0.50 ML O/Mo(110) in the (2×1) phase (3-fold hollow sites), reaction MoO2Cl2 → MoO2Cl* + Cl* at a full inhibitor layer of aniline (bound by aniline → C6H6N* + ½ H2; 3.9 per nm²), 1.82 nm² slab cell, gas phase at 10 Pa
functional: transition-state theory on rev-vdW-DF2//r²SCAN+rVV10
remark: not checked against measurements; from a constrained structure, not a true saddle; the inhibitors move aside, over an unknown barrier; the product can fall back, so it assumes a further step that takes 1 s; the top may be a constrained point on the way into the layer; with estimated vibrations
log10 of the net turnover frequency in s⁻¹ at 250 °C, neglecting competing reactions: -18.8
log10 of the net turnover frequency in s⁻¹ at 400 °C, neglecting competing reactions: -17.9
log10 of the net turnover frequency in s⁻¹ at 550 °C, neglecting competing reactions: -17.3

Ru(0001) slab carrying a complete H adlayer in the fcc hollows, reaction Ru(tmm)(CO)3 → Ru(tmm)(CO)2* + CO* (Ru(tmm)(CO)3 = tricarbonyl(trimethylenemethane)ruthenium), 1.01 nm² surface unit cell
functional: RPBE//r²SCAN+rVV10
remark: not checked against measurements
energy change of reaction from isolated reactants to adsorbed products: 1.44 eV

amorphous HfO2 with 6.7 OH per nm², carrying the product of Ru(tmm)(CO)3 → Ru(tmm)(CO)2* + CO, reaction Ru(tmm)(CO)2* + H2 → RuH(CO)2(tmm·H)* (and then RuC6H8O2 leaves to the gas), 1.19 nm² slab cell, gas phase at 10 Pa
functional: transition-state theory on r²SCAN+rVV10
remark: not checked against measurements; an upper limit; one patch of a glass that a learned potential made
log10 of the net turnover frequency in s⁻¹ at 150 °C, neglecting competing reactions: -4.2
log10 of the net turnover frequency in s⁻¹ at 250 °C, neglecting competing reactions: -2.6
log10 of the net turnover frequency in s⁻¹ at 350 °C, neglecting competing reactions: -1.6
log10 of the net turnover frequency in s⁻¹ at 450 °C, neglecting competing reactions: -0.8

bare (100) face of TiN, reaction NiCp2 → Ni(C5H5)* + C5H5* (NiCp2 = bis(cyclopentadienyl)nickel), 1.16 nm² surface unit cell
functional: RPBE//r²SCAN+rVV10
remark: not checked against measurements
energy change of reaction from isolated reactants to adsorbed products: -1.09 eV

amorphous Si3N4 with 4.3×10¹⁴ cm⁻² NH2 and 4.3×10¹⁴ cm⁻² NH, reaction N-H* + Hf(NMe2)4 → N-Hf(NMe2)3* + HNMe2 (Hf(NMe2)4 = tetrakis(dimethylamido)hafnium) at a full inhibitor layer of (3-aminopropyl)triethoxysilane (bound by APTES → SiC9H22NO3* + H*; 1.7 per nm²), less one molecule per cell,, 1.16 nm² surface unit cell
functional: r²SCAN+rVV10
remark: not checked against measurements; its edge-sharing tetrahedra may be unusually reactive; one patch of a glass that a learned potential made; the slab has a lower form
energy of the transition state with respect to the separated reactants: -0.76 eV
energy barrier with respect to the adsorbed state: 0.32 eV
transition-state energy difference between the inhibited and uninhibited surfaces (inhibited − uninhibited, each at its best site): 0.15 eV
energy change of reaction from isolated reactants to adsorbed products: -0.91 eV
overall energy change of reaction from isolated reactants to isolated products: -1.10 eV

bare tungsten(110), reaction C3H7O* → C3H6 + OH* at a full inhibitor layer of isopropanol (bound by iPrOH → C3H7O* + ½ H2; 4.0 per nm²), 1.48 nm² surface unit cell
functional: r²SCAN+rVV10
remark: this method missed its lab check on layers' densities and losses
activation barrier: 0.96 eV
largest barrier from a minimum on the path itself: 1.10 eV
E_rxn, adsorbed final state: 0.32 eV
reaction energy with products at infinite separation: 0.76 eV
desorption energy of the gaseous by-product: 0.45 eV

a-SiO2 with a surface OH coverage of 4.1 per nm², reaction O-H* + Ni(dmap)2 → O-Ni(dmap)* + Hdmap (Ni(dmap)2 = bis(1-dimethylamino-2-propoxo)nickel) at a full inhibitor layer of (dimethylamino)trimethylsilane (bound by SiMe3(NMe2) + H* → SiC3H9* + C2H7N; 2.8 per nm²), less one molecule per cell,, 1.45 nm² slab cell, gas phase at 10 Pa
functional: transition-state theory on optB88-vdW//r²SCAN+rVV10
remark: not checked against measurements; its electronic state is in doubt; no saddle was found; one patch of a glass that a learned potential made; the products lie above the transition state; the slab has a lower form; with estimated vibrations
log10 of the probability of reaction per gas-surface collision at 250 °C: -4.0

bare copper(110), reaction Ru(tmm)(CO)3 → C7H5O3Ru* + H* (by C-H scission; Ru(tmm)(CO)3 = tricarbonyl(trimethylenemethane)ruthenium), 1.08 nm² surface unit cell
functional: rev-vdW-DF2//r²SCAN+rVV10
remark: not checked against measurements
energy change of reaction from isolated reactants to adsorbed products: -1.36 eV